crystal; case; theory; result
[Ru(C₁₀H₈N₂)(H₂O)₄]3+ in water; "octahedral, doublet, ligand bound by 2 ring N; ligand, in any protonation state: 2,2′-bipyridine"; B3LYP-D4/C-PCM with no outer waters; "length of the O–H bond to the most positive H atom 0.974 Å; vibrational zero-point energy 699.6 kJ mol⁻¹; CN_Ru 6"
[Mg(H₃SiO₄)(H₂O)₅]⁺ in aqueous solution; "octahedral, singlet, ligand bound by 1 O, protonated at O ×3; ligand, in any protonation state: silicate"; B3LYP-D4/C-PCM with no outer waters; "length of the O–H bond to the most positive H atom 0.970 Å; vibrational zero-point energy 446.1 kJ mol⁻¹; CN_Mg 6"
[Co(C₃H₆NO₃)(H₂O)₄]⁺ in aqueous solution; "octahedral, quartet, ligand bound by 1 amine N and 1 carboxyl O, protonated at alcohol O; ligand, in any protonation state: L-serinate"; B3LYP-D4/C-PCM with no outer waters; "length of the O–H bond to the most positive H atom 0.971 Å; vibrational zero-point energy 529.2 kJ mol⁻¹; CN_Co 6"
[Zn(C₂H₂N₃)(H₂O)₅]⁺ in aqueous solution; "octahedral, singlet, ligand bound by 1 ring N; ligand, in any protonation state: 1,2,3-triazole"; B3LYP-D4/C-PCM with no outer waters; "length of the O–H bond to the most positive H atom 0.971 Å; vibrational zero-point energy 449.3 kJ mol⁻¹; CN_Zn 6"
[VO(C₆H₅O₂)(OH)(H₂O)₂]⁺ in aqueous solution; "distorted octahedral, singlet, ligand bound by 1 phenolic O and 1 phenolic OH, protonated at coordinated phenolic O; ligand, in any protonation state: catecholate"; B3LYP-D4/C-PCM with no outer waters; "length of the O–H bond to the most positive H atom 0.973 Å; vibrational zero-point energy 437.6 kJ mol⁻¹; CN_V 6"
[Ru(C₈H₅O₄)(OH)(H₂O)₄]⁺ in aqueous solution; "octahedral, doublet, ligand bound by 1 carboxyl O, protonated at carboxyl O; ligand, in any protonation state: phthalate"; B3LYP-D4/C-PCM with no outer waters; "length of the O–H bond to the most positive H atom 0.973 Å; vibrational zero-point energy 619.8 kJ mol⁻¹; CN_Ru 6"
[Co(C₂HO₄)(H₂O)₅]⁺ in aqueous solution; "octahedral, quartet, ligand bound by 1 carboxyl O, protonated at carboxyl O; ligand, in any protonation state: oxalate"; B3LYP-D4/C-PCM with no outer waters; "length of the O–H bond to the most positive H atom 0.971 Å; vibrational zero-point energy 422.3 kJ mol⁻¹; CN_Co 6"
aqueous species CeF(H₂O)₇²⁺; distorted dodecahedral, doublet; B3LYP-D4/C-PCM with no outer waters; "length of the O–H bond to the most positive H atom 0.971 Å; vibrational zero-point energy 432.6 kJ mol⁻¹; CN_Ce 8"